At the optB88-vdW level, NiSn4 (P3121) (remark: doubtful: it includes the strain energy of another functional's geometry) shows a ΔEf of 0.0 eV atom⁻¹.